{"formula": "Zr2S3Se", "case": "P(S) (site 1 of 3) in a sheet, sublattice concentration 1/18", "xc": "r2SCAN", "lattice constant a [angstrom]": 3.709, "unit cell dimension b [angstrom]": 6.428, "thickness d from the bottommost to the topmost atom [angstrom]": 3.135, "average distance from the impurity site to the 3 nearest atoms [angstrom]": 2.546, "change in the in-plane area per atom [%]": -0.570}
{"formula": "hexagonal Mg3Y3Cu2Ga", "sg": "P-62m", "xc": "r2SCAN", "lattice constant a [angstrom]": 7.450, "unit-cell edge length c [angstrom]": 4.095}
{"formula": "monoclinic CuSe2Br", "sg": "P2_1/c", "xc": "r²SCAN+D3(BJ)", "lattice constant a [angstrom]": 7.846, "unit cell dimension b [angstrom]": 4.830, "unit-cell edge length c [angstrom]": 11.84}
{"formula": "rhombohedral InAlO3", "sg": "R3c", "case": "Ge(Al), sublattice concentration 1/8", "xc": "r2SCAN", "lattice constant a [angstrom]": 5.171, "unit-cell edge length c [angstrom]": 13.33, "average distance from the impurity site to the 6 nearest atoms [angstrom]": 1.922, "ΔV_atom/V_atom [%]": 1.114}
{"formula": "Zr4CN", "sg": "I41md", "xc": "r2SCAN", "lattice constant a [angstrom]": 7.717, "unit-cell edge length c [angstrom]": 6.710, "density [g/cm^3]": 6.499, "average nearest-neighbor distance ⟨d_NN⟩ [angstrom]": 2.276, "minimum interatomic distance [angstrom]": 2.259}
{"formula": "cubic Nb3Mo13", "sg": "Pm-3m", "xc": "r2SCAN", "lattice constant a [angstrom]": 6.349}
{"formula": "trigonal Ba2MgF6", "sg": "P-3m1", "case": "H(F), sublattice concentration 1/18", "xc": "HSE06", "lattice constant a [angstrom]": 5.771, "unit-cell edge length c [angstrom]": 4.501, "average nearest-neighbor distance at the doped site [angstrom]": 1.956, "ΔV_atom/V_atom [%]": -0.063}
{"formula": "cubic PtZn3", "sg": "Pm-3m", "case": "Co(Pt), sublattice concentration 1/8", "xc": "r2SCAN", "lattice constant a [angstrom]": 3.806, "average distance from the impurity site to the 12 nearest atoms [angstrom]": 2.634, "ΔV_atom/V_atom [%]": -1.159}
{"formula": "hexagonal Sc4ZnC2Bi", "sg": "P-6m2", "case": "Hf(Sc) (site 2 of 2), sublattice concentration 1/16", "xc": "r2SCAN", "lattice constant a [angstrom]": 3.378, "unit-cell edge length c [angstrom]": 14.57, "average distance from the impurity site to the 3 nearest atoms [angstrom]": 2.255, "ΔV_atom/V_atom [%]": -0.401}
{"formula": "triclinic Sn2Ge2SSe7", "sg": "P1", "case": "Al(Ge) (next to 6 Se), sublattice concentration 1/4", "xc": "r²SCAN+D3(BJ)", "lattice constant a [angstrom]": 3.669, "unit cell dimension b [angstrom]": 6.373, "unit-cell edge length c [angstrom]": 12.90, "average distance from the impurity site to the 6 nearest atoms [angstrom]": 2.574, "ΔV_atom/V_atom [%]": -0.518}
{"formula": "tetragonal Sc5SnBi4", "sg": "I4/m", "case": "Pb(Bi), sublattice concentration 1/12", "xc": "r2SCAN", "lattice constant a [angstrom]": 9.466, "unit-cell edge length c [angstrom]": 5.982, "average distance from the impurity site to the 6 nearest atoms [angstrom]": 3.003, "ΔV_atom/V_atom [%]": -0.190}
{"formula": "orthorhombic MnCoAl12", "sg": "Amm2", "xc": "r2SCAN", "lattice constant a [angstrom]": 8.681, "unit cell dimension b [angstrom]": 7.402, "unit-cell edge length c [angstrom]": 6.436}
{"formula": "β-osmium tetraphosphide", "lab value": "density = 6.73 g/cm³ (h (triclinic), 298 K, X-ray density)", "xc": "r2SCAN", "lattice constant a [angstrom]": 4.735, "unit cell dimension b [angstrom]": 7.176, "unit-cell edge length c [angstrom]": 7.567, "density [g/cm^3]": 6.659, "average nearest-neighbor distance ⟨d_NN⟩ [angstrom]": 2.212, "minimum interatomic distance [angstrom]": 2.158}
{"formula": "monoclinic cobalt monosilicide", "sg": "P2_1/c", "case": "Mn(Co), sublattice concentration 1/16", "xc": "r2SCAN", "lattice constant a [angstrom]": 4.331, "unit cell dimension b [angstrom]": 4.352, "unit-cell edge length c [angstrom]": 5.129, "average distance from the impurity site to the 13 nearest atoms [angstrom]": 2.523, "ΔV_atom/V_atom [%]": 0.473}
{"formula": "Ti2GaC MAX phase", "case": "Bi(Ti), sublattice concentration 1/16", "xc": "r2SCAN", "lattice constant a [angstrom]": 3.091, "unit-cell edge length c [angstrom]": 13.57, "average distance from the impurity site to the 3 nearest atoms [angstrom]": 2.605, "ΔV_atom/V_atom [%]": 3.111}
{"formula": "orthorhombic Ta3NbW4", "sg": "Pmmm", "case": "Sc(Nb), sublattice concentration 1/4", "xc": "r2SCAN", "lattice constant a [angstrom]": 3.229, "unit cell dimension b [angstrom]": 4.570, "unit-cell edge length c [angstrom]": 9.145, "average distance from the impurity site to the 8 nearest atoms [angstrom]": 2.839, "ΔV_atom/V_atom [%]": 0.490}